rVV10 run on VNb2TaS10 (Pm) finished: highest zone-centre vibration of the computed cell = 588.1 cm⁻¹, hole mass (harmonic mean over directions) = 1.371 m_e
TASK run on CdAt2 (R-3m), two-dimensional (2D) nanosheet, 2 layers finished: electron effective mass = 0.44 electron masses
LDA run on Rb2P2MnS6 (P21/c), (010) surface, 6.1 Å film finished: electron affinity = 2.91 eV
PBEsol run on RhScAs (P31m), phosphorus incorporated on the arsenic sublattice (next to 6 Rh and 3 Sc), 1 in 9 finished: substitution energy = -0.72 eV
r2SCAN run on (11-20) Cd4BeSSe4 surface (R3m), 6.2 Å film finished: electron affinity = 3.89 eV
r2SCAN run on α-quartz SiO2 (P3_221), rhenium incorporated on the silicon sublattice, 1 in 9 (remark: doubtful: differences from other cells or methods may come from unequal k-meshes, smearings or other settings) finished: largest spin moment on one atom = 0.505 μB
PBEsol run on FeCo3Ni3 (P63/m), (0001) surface, 10.0 Å film finished: work function = 5.14 eV
r²SCAN+D3(BJ)-ATM run on (110) Zn5Cu4Ag surface (P4/mmm), 8.1 Å film finished: work function = 4.57 eV
PBEsol run on MnCoGa (I4mm), (100) surface, 7.4 Å film finished: mean distance to the nearest neighbour = 2.420 Å, distance between the film's outermost nuclei = 6.182 Å, shortest distance between two atoms = 2.310 Å
PBEsol run on Na3AsS4 (Pmn21) (remark: doubtful: two programs disagree under PBEsol) finished: extinction coefficient at 193 nm = 1.914
PBEsol run on Al7La2Mg (P-4m2), gallium incorporated on the aluminum sublattice (site 1 of 5), 1 in 28 finished: substitution energy = -0.18 eV
PBEsol run on H3OBr, neutral hydrogen vacancy in a sheet, 35-atom cell, from the pure elements finished: formation energy = 2.37 eV
LDA run on HgRh2IrLa2 (C2/m) finished: density of states within about 0.4 eV of the Fermi level = 0.686 states/eV per atom
LDA run on LiF2H (R-3m), neutral lithium vacancy, 32-atom cell, from the pure elements (remark: doubtful: it includes the strain energy of another functional's geometry) finished: formation energy = 7.64 eV
r²SCAN+D3(BJ) run on WTaS3Te (Cm), two-dimensional (2D) nanosheet, 2 layers (remark: doubtful) finished: work function = 5.81 eV
r2SCAN run on Ag2AuPt (Pmm2) finished: density of states within about 0.4 eV of the Fermi level = 0.342 states/eV per atom